Computed values

| Formula | Space group | System | Functional | Result |
|---|---|---|---|---|
| Cs4Ca4AsPSb2 | Aem2 | at 1.5 GPa | hybrid DFT (HSE06) | calculated smallest direct gap 2.492 eV |
| LiAgIn2Se4 | #82 | - | DFT (r2SCAN) | energy of formation -0.79 eV/atom |
| Ba3SrGe2O6 | #164 | -2% biaxial strain in the (10-10) plane | optB86b-vdW | calculated band gap 2.35 eV |
| cytosine monohydrate (C4H7N3O2) | #14 | - | HSE06+D3 | lattice constant a 5.973 Å; lattice constant b 8.342 Å; lattice constant c 11.54 Å; density 1.496 g/cm³; mean distance to the nearest neighbour 1.147 Å; β of the conventional cell 94.05 ° |
| Sn2ZrS6 | - | ultrathin sheet | MACE-MPA-0 (machine-learned potential) | energy of formation -0.73 eV/atom |
| CrSbS2 | #12 | - | hybrid DFT (HSE06) | energy of formation -0.67 eV/atom |
| PbHg3Te4 | #215 | - | hybrid DFT (HSE06) | calculated smallest direct gap 1.143 eV; hole mass (harmonic mean over directions) 0.890 m_e |
| K2TaNbO6 | #8 | +1% uniaxial strain along [001] | r²SCAN+D3(BJ)-ATM | calculated smallest direct gap 2.973 eV |